r2SCAN gives an O atom (bonded to 3 Ga; 2.97 Å from the defect) at an O vacancy holding two H (charge +2; as one H on metal and a hydroxyl; the missing O was bonded to 1 Ga and 2 Zn; nearest metals Ga at 1.8 Å, Zn at 2.5 Å, Zn at 2.8 Å, In at 3.1 Å and Ga at 3.7 Å) in low-density a-InGaZnO$_4$ (ρ = 4.75 g/cm³) (remark: such values missed their lab check; a learned potential made the glass) a NQCC C_Q for ¹⁷O of 5.29 MHz and an EFG asymmetry parameter η of 0.81.